Q: What does PBE0 give for BiVC2 in R3m?
A: The calculated band gap is 1.0 eV.

Q: What does GGA-PBE give for layered double perovskite BaLaCo2O6 ([001]–[110] shear strain: +1.5%)?
A: The mean distance to the nearest neighbour is 2.088 Å, the shortest distance from Ba to its first shell of neighbours is 2.770 Å and the longest distance from Ba to its first shell of neighbours is 2.861 Å.